dissociation of adsorbed Si3H8 into adsorbed SiH3SiHSiH3 and H on Ni/Si-terminated NiSi(010) (b < a < c setting)
functional: harmonic transition-state theory on rev-vdW-DF2
remark: this method missed its lab check on barriers; an adsorbate has partly split; further bonds break past the saddle
log10 of the forward rate constant in s⁻¹ (200 °C): 11.5
log10 of the forward rate constant in s⁻¹ (300 °C): 11.7
log10 of the forward rate constant in s⁻¹ (400 °C): 12.0

surface reaction Ti(NH2)F4_ads → TiF4_ads + NH2_ads at the N/Ti-terminated (100) surface of TiN
functional: harmonic transition-state theory on rev-vdW-DF2
remark: this method missed its lab check on barriers
log10 of the forward rate constant in s⁻¹ (200 °C): -0.2
log10 of the forward rate constant in s⁻¹ (300 °C): 2.1
log10 of the forward rate constant in s⁻¹ (400 °C): 3.7
log10 of the backward rate constant in s⁻¹ (300 °C, per site at unit coverages): 5.8